GaAlBAs3 [C2221]
functional: PBEsol
longitudinal wave velocity of the polycrystalline aggregate: 5.801 km s⁻¹
isotropic aggregate V_S: 3.417 km s⁻¹
Debye temperature derived from elastic moduli: 421.0 K

Sn2Si3 [Imm2, No. 44]
functional: r2SCAN
remark: without LO-TO splitting
highest Γ-point phonon frequency: 435 1/cm

PbCuRh2 [Fm-3m, No. 225]
functional: PBEsol+SOC
near-Fermi-level density of states (DOS, window half-width ≈ 0.2 eV): 0.406 states/eV per atom
mean magnitude of the group velocity on the Fermi surface: 4.923 10⁵ m/s

CuAuBa [P-6m2, No. 187]
functional: PBEsol
lowest zone-centre optic mode frequency (negative when imaginary): 80.33 1/cm
ρ_ab (phonon-limited, 300 K): 13.29 micro-ohm cm
300 K lattice-scattering resistivity along c: 23.57 micro-ohm cm
electron-phonon coupling constant λ: 0.212
average distance an electron travels between collisions at room temperature: 14.66 nm

Ag2CsF3 [Immm, No. 71]
functional: PBEsol
E_f: -1.5 eV per atom

CoCu4Sn [F-43m]
functional: r2SCAN
remark: not the ground state
mean atomic volume: 13 A^3/atom

Co4P4SeS3 [R3, No. 146]
functional: HSE06
average electron effective mass: 1.90 m₀

PdHfSi [P-62m, No. 189]
functional: PET-OMAD-S (machine-learned potential)
K_0: 163 GPa